PBEsol gives CdO [No. 225] (remark: doubtful: the average over energy may be far from the value at the Fermi level itself, and can even change the other way) a density of states within about 0.4 eV of the Fermi energy of 0.266 states/eV per atom.
r2SCAN+rVV10 gives Ni7Al3 [C2/m] a density of states within about 0.4 eV of the Fermi energy of 0.743 states/eV per atom.
LDA predicts that a Ni dopant on a Pt site (next to 3 Mg and 6 Sn) in MgPtSn [No. 189] (1/9 substitution) has a density of states within about 0.4 eV of the Fermi energy of 0.352 states/eV per atom.
PBEsol predicts that RuPtNi2Si8 [No. 2] has a density of states within about 0.4 eV of the Fermi energy of 0.257 states/eV per atom.
r2SCAN predicts that Mn2Fe3 [No. 12] (remark: doubtful: the cells may be in different spin or electronic states, so their differences needn't come from the stated change) has a density of states within about 0.4 eV of the Fermi energy of 1.155 states/eV per atom and a degree of spin polarisation around E_F of -9.94 %.
r2SCAN+SOC predicts that MoAs2 [No. 12] has a density of states within about 0.4 eV of the Fermi energy of 0.362 states/eV per atom.
PBEsol predicts that a neutral Ba vacancy in BaIrZnIn [No. 160] (32 atoms per supercell) has a density of states within about 0.4 eV of the Fermi energy of 0.578 states/eV per atom.
r2SCAN predicts that a Li dopant on a Zn site in PdCuZnAl [No. 99] (1/8 substitution) has a density of states within about 0.4 eV of the Fermi energy of 0.264 states/eV per atom.
PBEsol predicts that B substituting for Si (site 2 of 4) in CSi7 [P-4m2] (1 in 28) has a density of states within about 0.4 eV of the Fermi energy of 0.133 states/eV per atom.
r2SCAN gives Mo2AlN [No. 194] a density of states within about 0.4 eV of the Fermi energy of 0.614 states/eV per atom.
HSE06 predicts that neutral antisite Rh on the Mn sublattice (site 3 of 3) in La2Mn3RhP4 [No. 115] (30 atoms per supercell) has a density of states within about 0.4 eV of the Fermi energy of 0.368 states/eV per atom, a degree of spin polarisation around E_F of -9.03 %, a net magnetic moment of the simulation cell (spin only) of 30.16 μB and a maximum site-projected spin moment of 3.795 μB.
r2SCAN gives a neutral Sc vacancy (16-fold site) in Sc3Ni7B2 [C2/m] (36-atom cell) a density of states within about 0.4 eV of the Fermi energy of 0.504 states/eV per atom.
r2SCAN gives an In dopant on an Al site in CoAgAl2 [No. 164] (1/18 substitution) a density of states within about 0.4 eV of the Fermi energy of 0.349 states/eV per atom, a degree of spin polarisation around E_F of -21.41 %, a net magnetic moment of the simulation cell (spin only) of 10.14 μB and a maximum site-projected spin moment of 1.342 μB.
r2SCAN predicts that a Pt dopant on a vanadium site in MgV2O4 [No. 141] (1/8 substitution) has a density of states within about 0.4 eV of the Fermi energy of 0.279 states/eV per atom, a degree of spin polarisation around E_F of 44.65 %, a net magnetic moment of the simulation cell (spin only) of 3 μB and a maximum site-projected spin moment of 1.722 μB.
OFR2 gives Ni3Al8 [C2/m] a density of states within about 0.4 eV of the Fermi energy of 0.484 states/eV per atom.
r2SCAN predicts that Al4Ir2CoNi [No. 12] has a density of states within about 0.4 eV of the Fermi energy of 0.308 states/eV per atom.
r2SCAN+rVV10 predicts that a Sb dopant on a Ta site in Ta2Pt3S2Se8 [No. 2] (1/4 substitution) has a density of states within about 0.4 eV of the Fermi energy of 0.196 states/eV per atom.
LDA gives In3Se4 [No. 166] a density of states within about 0.4 eV of the Fermi energy of 0.203 states/eV per atom.
SCAN gives LaY3LuP5 [No. 8] a density of states within about 0.4 eV of the Fermi energy of 0.085 states/eV per atom.
HSE06 gives a neutral Si vacancy in Pt4GaSi [No. 123] (24 atoms per supercell) a density of states within about 0.4 eV of the Fermi energy of 0.271 states/eV per atom.
SG4 gives Mo3C2Si [No. 194] a density of states within about 0.4 eV of the Fermi energy of 0.678 states/eV per atom.
HSE06 predicts that a Ga dopant on a Ge site (site 2 of 4) in Ta5V5Ge6 [No. 38] (1/12 substitution) has a density of states within about 0.4 eV of the Fermi energy of 0.396 states/eV per atom.
rMGGAC predicts that TaIrAl [P-62m] has a density of states within about 0.4 eV of the Fermi energy of 0.391 states/eV per atom.
r2SCAN gives a neutral Ca vacancy in Ca2Ir4NiP3 [P-4m2] (30-atom cell) a density of states within about 0.4 eV of the Fermi energy of 0.532 states/eV per atom.
MS-PBEl gives a Ge dopant on a Si site (5-fold site) in La2Pt4SnSi3 [No. 21] (1/9 substitution) a density of states within about 0.4 eV of the Fermi energy of 0.484 states/eV per atom.
vdW-DF3-opt2 predicts that a N dopant on a B site in α-MoB2 [No. 191] (2.78% N doping) has a density of states within about 0.4 eV of the Fermi energy of 0.431 states/eV per atom.
PBEsol predicts that Sc substituting for Zr in MgZr2 [C2/m] (1 in 24) has a density of states within about 0.4 eV of the Fermi energy of 0.896 states/eV per atom.
PBEsol gives a N dopant on a C site (site 5 of 7) in V2Nb3Ta2C7 [No. 160] (14.3% N doping) a density of states within about 0.4 eV of the Fermi energy of 0.450 states/eV per atom.
mBEEF gives a Zn dopant on an Al site in Ni2AlO4 [No. 141] (1/4 substitution) a density of states within about 0.4 eV of the Fermi energy of 0.361 states/eV per atom, a degree of spin polarisation around E_F of 99.54 %, a net magnetic moment of the simulation cell (spin only) of 11 μB and a maximum site-projected spin moment of 1.321 μB.
LDA predicts that In6NPSb4 [Pmm2] has a density of states within about 0.4 eV of the Fermi energy of 0.129 states/eV per atom.
optB88-vdW predicts that Ca2LaAg2Al7 [No. 166] has a density of states within about 0.4 eV of the Fermi energy of 0.415 states/eV per atom.
PBEsol predicts that Co2Ni8Zn [No. 12] has a density of states within about 0.4 eV of the Fermi energy of 1.198 states/eV per atom, a degree of spin polarisation around E_F of -59.81 %, a shear modulus (VRH average) of 104.1 GPa, a modulus of elasticity (Hill average) of 269.7 GPa, a maximum site-projected spin moment of 1.746 μB and a Voigt-Reuss-Hill Poisson ratio ν_VRH of 0.295.